Simulation summary

We ran HSE06 (partly with r2SCAN force constants) + T-matrix and Boltzmann transport on a Sn_C center in C (carbon) [Fd-3m, No. 227] (neutral) (remark: the same calculation in r2SCAN missed its lab check; rough, as it's largely extrapolated to long waves; from a small supercell, whose images affect the defect strongly) and found that its lattice thermal conductivity at 300 K (1e21 defects/cm³) is 124 W/(m K).

When an Ir_Si center in 3C-carborundum [F-43m, No. 216] (charge +1, no free-carrier scattering, 1e20 defects/cm³) is calculated with PBEsol (partly with r2SCAN force constants) + T-matrix and Boltzmann transport (remark: the same calculation in r2SCAN missed its lab check on dopants that give free carriers; the defect's scattering is probably a little low; from a small supercell, whose images affect the defect strongly), the lattice thermal conductivity at 300 K (with only the defect's force-constant change) is 341 W/(m K).

We ran r2SCAN + T-matrix and Boltzmann transport on a Sb_Ga center in ZnInGaO4 (IGZO) [R3m, No. 160] (ordered model, charge +2, no free-carrier scattering, 1e20 defects/cm³, averaged over directions) (remark: this method missed its lab check on dopants that give free carriers; the real, disordered material conducts heat much less well) and found that its lattice thermal conductivity at 300 K (with only the defect's mass change) is 23.8 W/(m K).

We ran PBEsol (partly with r2SCAN force constants) + T-matrix and Boltzmann transport on a Hf_Al center in wurtzite aluminium nitride [P63mc, No. 186] (charge +1, no free-carrier scattering, 1e20 defects/cm³) (remark: the same calculation in r2SCAN missed its lab check on dopants that give free carriers; the defect's scattering is probably a little low) and found that its lattice thermal conductivity at 300 K (perpendicular to c) is 103 W/(m K) and its lattice thermal conductivity at 300 K (along c) is 108 W/(m K).

When a Li_Ga center in monoclinic gallium sesquioxide (tetrahedral Ga site, charge -2, no free-carrier scattering, 1e20 defects/cm³, averaged over directions) is calculated with r2SCAN + T-matrix and Boltzmann transport (remark: this method missed its lab check on dopants that give free carriers; the defect's scattering is probably a little low; the change in the bonds probably reaches beyond the atoms calculated), the lattice thermal conductivity at 300 K (with only the defect's force-constant change) is 16.0 W/(m K).